Compound & Space group & System & Theory & Remark & Result \\
\hline
WMoO2S2 & P-6m2 & -1% biaxial strain in the (0001) plane & PBE+D3(BJ) & - & DOS near E$_F$ (about ±0.2 eV) 0.105 states/eV per atom; strain energy per atom 4.374 meV/atom; average in-plane stress (tensile positive) -4.594 GPa \\
CoZn & P$\bar{6}$m2, No. 187 & (0001) plane strained biaxially by +2.25% & WC & - & DOS near E$_F$ (about ±0.2 eV) 1.148 states/eV per atom; mean Fermi speed 2.532 10⁵ m/s; DOS spin polarization near E$_F$ -62.54 %; largest single-site spin moment (m$_{max}$) 1.346 Bohr magnetons \\
SrAg$_2$Si$_2$ & I4/mmm, No. 139 & - & LAK & - & DOS near E$_F$ (about ±0.2 eV) 0.289 states/eV per atom \\
Ni$_3$In$_2$S$_2$ shandite & - & - & PBE & - & DOS near E$_F$ (about ±0.2 eV) 0.490 states/eV per atom \\
NiPtAgAl & P4mm & - & vdW-DF-C09 & - & DOS near E$_F$ (about ±0.2 eV) 0.455 states/eV per atom; mean Fermi speed 5.204 10⁵ m/s \\
LaCuAl$_3$ & I4mm, No. 107 & - & PBE & - & DOS near E$_F$ (about ±0.2 eV) 0.288 states/eV per atom; Drude plasma energy ħω_p averaged over directions 4.159 eV; ω$_p$ (basal plane) 4.416 eV; ω$_p$ ∥ c 3.589 eV; direction-averaged ρλ 20.18 10⁻¹⁶ Ω m²; product of resistivity and electron mean free path in the ab plane 18.43 10⁻¹⁶ Ω m² \\
Mn$_2$Fe$_2$PtNi$_5$ & P4mm, No. 99 & [001] axis strained uniaxially by +0.5% & PBE & - & DOS near E$_F$ (about ±0.2 eV) 1.013 states/eV per atom; DOS spin polarization near E$_F$ -41.19 %; largest single-site spin moment (m$_{max}$) 3.345 Bohr magnetons; strain energy per atom 0.118 meV/atom; applied uniaxial stress (σ > 0 for tension) 0.451 GPa \\
KLiBr$_3$ & R3c, No. 161 & constrained to the KAgBr$_3$ lattice & revPBE+D3(BJ) & - & DOS near E$_F$ (about ±0.2 eV) 1.464 states/eV per atom \\
AgNiZn & P-62m & - & LDA & - & DOS near E$_F$ (about ±0.2 eV) 0.426 states/eV per atom \\
W$_4$PI & P4mm, No. 99 & - & r2SCAN & doubtful & DOS near E$_F$ (about ±0.2 eV) 0.580 states/eV per atom \\
ZrPt$_3$Si$_3$Ge & Pm, No. 6 & +2% biaxial strain in (001), no Poisson relaxation & LAK & - & DOS near E$_F$ (about ±0.2 eV) 0.402 states/eV per atom \\
AgCo$_3$ & Pmmm, No. 47 & - & r2SCAN & - & DOS near E$_F$ (about ±0.2 eV) 0.894 states/eV per atom; mean Fermi speed 3.457 10⁵ m/s; DOS spin polarization near E$_F$ -69.02 %; largest single-site spin moment (m$_{max}$) 1.933 Bohr magnetons \\
NiAuSn$_8$ & C222, No. 21 & (100) plane strained biaxially by +2.4% & r2SCAN & - & DOS near E$_F$ (about ±0.2 eV) 0.396 states/eV per atom; strain energy per atom 9.740 meV/atom; average in-plane stress (tensile positive) 2.603 GPa \\
ZrNbN$_2$ & P4/mmm, No. 123 & (001) plane strained biaxially by -4.5% & PBE & - & DOS near E$_F$ (about ±0.2 eV) 0.354 states/eV per atom; mean Fermi speed 9.479 10⁵ m/s \\
V$_3$Mn$_3$Sn$_2$ & Pm, No. 6 & [010] axis strained uniaxially by -1% & LDA & - & DOS near E$_F$ (about ±0.2 eV) 0.992 states/eV per atom; DOS spin polarization near E$_F$ 3.65 %; largest single-site spin moment (m$_{max}$) 1.300 Bohr magnetons \\
Pt$_2$Si$_3$ & P6$_3$/mmc, No. 194 & - & PBE & - & DOS near E$_F$ (about ±0.2 eV) 0.289 states/eV per atom \\
WCrB$_8$ & C2/m, No. 12 & (001) plane strained biaxially by +3.6% & WC & - & DOS near E$_F$ (about ±0.2 eV) 0.137 states/eV per atom \\
CrMnO$_4$ & Cmmm, No. 65 & - & LDA & - & DOS near E$_F$ (about ±0.2 eV) 0.700 states/eV per atom; DOS spin polarization near E$_F$ -15.67 %; largest single-site spin moment (m$_{max}$) 2.742 Bohr magnetons \\
Ga$_2$NP & P$\bar{6}$m2, No. 187 & - & PBE+D4 & doubtful & DOS near E$_F$ (about ±0.2 eV) 0.070 states/eV per atom \\
IrZrSr2O6 & P4/mmm, no. 123 & - & LDA & doubtful & DOS near E$_F$ (about ±0.2 eV) 0.463 states/eV per atom; largest single-site spin moment (m$_{max}$) 0.262 Bohr magnetons \\
alpha-Ta & - & - & revPBE & - & DOS near E$_F$ (about ±0.2 eV) 1.336 states/eV per atom; mean Fermi speed 5.945 10⁵ m/s \\
NiRu & Pm$\bar{3}$m, No. 221 & - & PBE & - & DOS near E$_F$ (about ±0.2 eV) 1.208 states/eV per atom; mean Fermi speed 4.027 10⁵ m/s \\
Lu6ZnSnC2 & P4/mmm & - & WC & - & DOS near E$_F$ (about ±0.2 eV) 0.371 states/eV per atom \\
NaRhGe3 & I4mm & - & PBE & - & DOS near E$_F$ (about ±0.2 eV) 0.436 states/eV per atom \\
ScBN2 & Amm2 & - & rev-vdW-DF2 & - & DOS near E$_F$ (about ±0.2 eV) 0.066 states/eV per atom \\
BaCuGaH6 & F-43m & on the lattice of BaCuAlH6 & PBE & - & DOS near E$_F$ (about ±0.2 eV) 0.125 states/eV per atom \\
oP10-FeB$_4$ & - & (100) plane strained biaxially by -1.6% & LDA & - & DOS near E$_F$ (about ±0.2 eV) 0.324 states/eV per atom; strain energy per atom 7.352 meV/atom; average in-plane stress (tensile positive) -10.73 GPa \\
Hf2ZrBC2 & P3m1 & - & LDA & - & DOS near E$_F$ (about ±0.2 eV) 0.242 states/eV per atom \\
CuInSn$_2$O$_6$ & Pmm2, No. 25 & - & PBEsol & - & DOS near E$_F$ (about ±0.2 eV) 0.233 states/eV per atom; DOS spin polarization near E$_F$ -71.72 %; largest single-site spin moment (m$_{max}$) 0.163 Bohr magnetons \\
MnFePdNi$_5$ & Amm2, No. 38 & (001) plane strained biaxially by -3% & PBE & - & DOS near E$_F$ (about ±0.2 eV) 0.720 states/eV per atom; DOS spin polarization near E$_F$ -42.94 %; largest single-site spin moment (m$_{max}$) 3.401 Bohr magnetons; strain energy per atom 18.32 meV/atom; average in-plane stress (tensile positive) -8.734 GPa \\
Li$_4$NbO$_4$ & I4/m, No. 87 & - & BLYP & - & DOS near E$_F$ (about ±0.2 eV) 0.030 states/eV per atom \\
TaMoSe$_3$Te & - & ultrathin sheet, biaxial strain ε$_∥$ = -2% & PBEsol & - & DOS near E$_F$ (about ±0.2 eV) 0.658 states/eV per atom; strain energy per atom 7.105 meV/atom; average in-plane stress (tensile positive) -1.744 N/m \\